Computed values

Q: What does r2SCAN+rVV10 give for the reaction Ta-N + NH3 → Ta-NH2 + H-N of one molecule with one Ta-N bond in Ta3N5 (amorphous) (at one 2.2 Å bond picked for a low transition state and for a low product, with the attacked Ta bonded to 6 N, and the leaving N to 3 Ta at angles of 94° and 172° to the bond, at the transition state) (remark: a learned potential made the glass; other bonds change too; the attacked bond doesn't fully break)?
A: The partial charge of the attacked tantalum from Bader analysis is 2.60 e, the Bader charge of the leaving nitrogen is -1.50 e, the net atomic charge of the molecule's N from Bader analysis is -1.38 e and the Bader charge of the transferred hydrogen is 0.47 e.